Computed values

According to r2SCAN, KLaZr2O6 (space group C2/m) has a volume of 19.0 Å³/atom.
According to AM05, Ba2Sr2SeTe3 (space group Cmmm) has a volume of 38.1 Å³/atom.